Calculated properties

With r²SCAN, we obtain for mode I cleavage on (11$\bar{2}$0) in Bi (bismuth) in #166 (A7-type, interlayer spacing of 2.27 Å at the cleavage plane) a rigid decohesion energy at an opening of 1.05 Å of 0.653 J/m², a rigid decohesion energy at an opening of 1.4 Å of 0.876 J/m², a rigid decohesion energy at an opening of 1.9 Å of 1.089 J/m², a rigid decohesion energy at an opening of 2.6 Å of 1.232 J/m², a rigid decohesion energy at an opening of 3.6 Å of 1.292 J/m² and an energy per unit area to pull the two halves far apart without relaxation of 1.310 J/m².
Calculations on cleavage on the (100) plane of Ni3Si in Pm-3m (L12 structure, cut between atomic planes 1.73 Å apart, with Ni and Si outermost on one side and Ni on the other) with r²SCAN (remark: r2SCAN probably overstates the clean faces' magnetism) yield a rigid decohesion energy at an opening of 0.15 Å of 0.171 J/m², a rigid decohesion energy at an opening of 0.3 Å of 0.581 J/m², a rigid decohesion energy at an opening of 0.45 Å of 1.119 J/m², a rigid decohesion energy at an opening of 0.51 Å of 1.344 J/m², a rigid decohesion energy at an opening of 0.6 Å of 1.691 J/m² and a rigid decohesion energy at an opening of 0.8 Å of 2.433 J/m².
With r²SCAN, we obtain for decohesion at a (111) layer of arsenic atoms substituting for silicon in Si (silicon) in #227 (As areal density 3.9 nm⁻², i.e. 1 per 2 in-plane primitive cells, uncharged cell, interlayer spacing 2.36 Å at the cut) an energy per unit area to pull the two halves far apart without relaxation of 2.087 J/m².
With r²SCAN, we obtain for cleavage on the (210) plane of SrO in Fm-3m (cut between atomic planes 1.15 Å apart, with Sr and O outermost on both sides) a rigid decohesion energy at an opening of 0.15 Å of 0.057 J/m², a rigid decohesion energy at an opening of 0.3 Å of 0.194 J/m², a rigid decohesion energy at an opening of 0.45 Å of 0.376 J/m², a rigid decohesion energy at an opening of 0.6 Å of 0.576 J/m², a rigid decohesion energy at an opening of 0.8 Å of 0.846 J/m² and a rigid decohesion energy at an opening of 1.05 Å of 1.159 J/m².
With r2SCAN+rVV10, we obtain for cleavage on the (0001) plane of Bi2Se3 in R-3m (tetradymite structure, cut between atomic planes 2.80 Å apart, with Se outermost on both sides) a rigid decohesion energy at an opening of 1.4 Å of 0.144 J/m², a rigid decohesion energy at an opening of 1.9 Å of 0.187 J/m², a rigid decohesion energy at an opening of 2.6 Å of 0.226 J/m², a rigid decohesion energy at an opening of 3.6 Å of 0.254 J/m² and an energy per unit area to pull the two halves far apart without relaxation of 0.291 J/m².
With r²SCAN, we obtain for mode I cleavage on (111) in intermetallic CuZn in #221 (fracture surfaces ending in Zn and Cu layers respectively, originally 0.84 Å apart) a rigid decohesion energy at an opening of 0.15 Å of 0.101 J/m², a rigid decohesion energy at an opening of 0.3 Å of 0.313 J/m², a rigid decohesion energy at an opening of 0.45 Å of 0.583 J/m², a rigid decohesion energy at an opening of 0.6 Å of 0.873 J/m², a rigid decohesion energy at an opening of 0.8 Å of 1.258 J/m² and a rigid decohesion energy at an opening of 1.05 Å of 1.709 J/m².
With r²SCAN, we obtain for decohesion at a (111) layer of indium atoms substituting for copper in Cu (copper) in #225 (In areal density 9.04 nm⁻², i.e. 1 per 2 in-plane primitive cells, uncharged cell, interlayer spacing 2.06 Å at the cut) an energy per unit area to pull the two halves far apart without relaxation of 1.782 J/m².
With r²SCAN, we obtain for mode I cleavage on (10$\bar{1}$0) in MoC (molybdenum monocarbide) in #187 (WC-type, cleaved between atomic layers 1.68 Å apart to give C- and Mo-terminated surfaces) a rigid decohesion energy at an opening of 0.15 Å of 0.281 J/m², a rigid decohesion energy at an opening of 0.3 Å of 0.935 J/m², a rigid decohesion energy at an opening of 0.45 Å of 1.763 J/m², a rigid decohesion energy at an opening of 0.53 Å of 2.224 J/m², a rigid decohesion energy at an opening of 0.6 Å of 2.629 J/m² and a rigid decohesion energy at an opening of 0.8 Å of 3.743 J/m².